## CoGeRuO6 (space group P-31c), 99Ru Mössbauer spectrum
r2SCAN meta-GGA results
isomer shift against Ru metal (Ru): 0.18 mm/s
quadrupole coupling (Ru): 0.36 mm/s
field gradient Vzz (Ru): 4.61 ×10²¹ V/m²
field gradient's asymmetry (Ru): 0.00

## monoclinic thallium cerium dysprosium sulfide (Tl3CeDy2S6) (space group #12)
r²SCAN+rVV10 results
nearest neighbours (Dy–S): 2.74 Å
nearest neighbours (Ce–S): 2.84 Å
nearest neighbours (Tl–S): 3.18 Å